First-principles data

Rb2TlNi2F7 (rubidium thallium nickel fluoride) (space group I4/mmm); HSE06; calculated band gap 5.0 eV
AgCu3Cl4 (silver copper chloride) (space group I-42m); HSE06; calculated band gap 2.2 eV
C7H6AgF3N2O2 (space group P-1); HSE06; calculated band gap 4.1 eV
LiMoBr6 (lithium molybdenum bromide) (space group C2/m); HSE06; calculated band gap 1.1 eV